{"compound": "Nb2MoW", "space_group": "Ama2", "method": "vdW-DF3-opt1", "remark": "doubtful: it includes the strain energy of another functional's geometry", "mixing enthalpy with respect to Pm-3n Nb3W and Pm-3n Mo3W [meV per atom]": -18.46}
{"compound": "Mo3NbSe7Te", "space_group": "P3m1", "system": "at 4.5 GPa", "method": "HSE06+D3(BJ)", "atomic volume [Å³/atom]": 18.5}
{"compound": "SnAu3CuSc", "space_group": "R3m", "method": "PET-MAD-S 1.6 (machine-learned potential)", "Γ-point frequency of the computational cell's topmost phonon branch [cm-1]": 255.2}
{"compound": "TaNb2N3", "space_group": "P-62c", "method": "DFT (LDA)", "theoretical energy gap [eV]": 0.00}
{"compound": "Ag3Cs3Sb2", "space_group": "R-3m", "method": "DFT (PBEsol)", "formation energy from the elements [eV/atom]": -0.32}
{"compound": "Sb5AsP6", "space_group": "P31m", "method": "rVV10", "DOS within ~0.4 eV of E_F [states/eV per atom]": 0.184, "shear modulus (VRH average) [GPa]": 15.37, "Young's modulus E in the Hill approximation [GPa]": 38.16, "Γ-point frequency of the computational cell's topmost phonon branch [cm-1]": 343.6, "mixing enthalpy with respect to P-3m1 AsP and P-3m1 SbP [meV per atom]": 5.248, "polycrystalline Poisson's ratio ν (Hill average)": 0.241}
{"compound": "InAlP2", "space_group": "P3m1", "system": "-1.5% uniaxial strain along [0001]", "method": "GFN1-xTB (tight binding)", "atomic volume [Å³/atom]": 23.6}
{"compound": "Ti2MgSrN4", "space_group": "P4mm", "method": "DFT (r2SCAN)", "atomic volume [Å³/atom]": 13.5}